Calculated properties

1. orthorhombic La₂Mg₂Te₅ (space group Cmc2₁): r2SCAN+rVV10 total magnetic moment per atom 0.00 μB per atom
2. trigonal BeAlVSiO₄(PO₄) (space group P3): r2SCAN+U calculated density 3.14 g cm⁻³
3. TmPtScO5 (space group Cm): r2SCAN meta-GGA calculated density 8.55 g cm⁻³, energy above the lowest-energy combination of other phases 61 meV per atom
4. tetragonal Hf₂ZrO₆ (space group P4₂/mnm): HSE06 hybrid DFT Young's modulus E from the HSE06 hybrid functional 277 GPa, shear modulus (HSE06) 107 GPa, bulk modulus B 223 GPa
5. cubic BiHg₃SeS₃Br (space group P2₁3): r2SCAN+rVV10 E_f -0.23 eV per atom
6. Y2IrSe5 (space group Pbam): r2SCAN+rVV10 V/N 21.7 Å^3/atom
7. orthorhombic YPtGe (space group Pmmn): r2SCAN meta-GGA negative of the reaction energy for N₂ uptake 2.50 eV per molecule, first-step gravimetric N₂ capacity 2.0 %
8. Bi2AlO5 (space group P4/mmm): r2SCAN+rVV10 E_f -1.61 eV per atom
9. trigonal NiSc₂Se₅ (space group P3̄m1): r2SCAN+rVV10 (remark: the magnetic order is undecided) largest atom-resolved magnetic moment 0.46 μB, magnetisation μ_0M 0.02 T, absolute DOS spin polarization at E_F 43 %, energetic preference for ferromagnetism over the lowest-lying alternative ordering 0.0 meV per magnetic atom
10. YBiCo2Se5 (space group P21/m): r2SCAN+rVV10 largest atom-resolved magnetic moment 2.28 μB, magnetisation μ_0M 0.00 T, energetic preference for ferromagnetism over the lowest-lying alternative ordering -140 meV per magnetic atom
11. rhombohedral HfW₄C₅ (space group R3m): r2SCAN meta-GGA E_f -0.26 eV per atom
12. orthorhombic Ga₂MoO₆ (space group Pbcn): r2SCAN meta-GGA E_f -2.02 eV per atom